{"compound": "trigonal BaMg₂P₂", "space_group": "P3̄m1", "method": "r2SCAN+rVV10", "incompressibility [GPa]": 56}
{"compound": "Fe7Al3", "space_group": "C2/m", "method": "r2SCAN", "incompressibility [GPa]": 151}
{"compound": "Sc2Ti2O7", "space_group": "C2/m", "method": "PBEsol", "incompressibility [GPa]": 142}
{"compound": "monoclinic MnCrF₅", "space_group": "C2/c", "method": "r2SCAN+U", "incompressibility [GPa]": 87}
{"compound": "tetragonal CuIn₂Se₄", "space_group": "I4̄", "method": "r2SCAN+rVV10", "incompressibility [GPa]": 39}
{"compound": "MgPtO3", "space_group": "R-3", "method": "r2SCAN", "incompressibility [GPa]": 177}
{"compound": "cubic Y₂AgHg", "space_group": "Fm3̄m", "method": "r2SCAN", "incompressibility [GPa]": 74}
{"compound": "hexagonal YMg₃Ga₂", "space_group": "P6/mmm", "method": "r2SCAN", "incompressibility [GPa]": 55}
{"compound": "tetragonal HgIn₂Se₄", "space_group": "I4̄", "method": "r2SCAN+rVV10", "incompressibility [GPa]": 34}
{"compound": "orthorhombic YPd₂Ge", "space_group": "Pnma", "method": "r2SCAN", "incompressibility [GPa]": 127}
{"compound": "pyrochlore Cd₂Sb₂O₇", "method": "r2SCAN", "incompressibility [GPa]": 178}
{"compound": "orthorhombic MoPd₃", "space_group": "Pmmn", "method": "r2SCAN", "incompressibility [GPa]": 229}
{"compound": "Li5VSi2O8", "space_group": "P21", "method": "r2SCAN+U", "incompressibility [GPa]": 78}
{"compound": "tetragonal Sc₅Ir₄Si₁₀", "space_group": "P4/mbm", "method": "r2SCAN", "incompressibility [GPa]": 153}
{"compound": "RbRhP", "space_group": "P4/nmm", "method": "r2SCAN", "incompressibility [GPa]": 23}
{"compound": "cubic Ni₂GeO₄", "space_group": "Fd3̄m", "measured": "bulk modulus 203 GPa", "method": "r2SCAN", "incompressibility [GPa]": 210}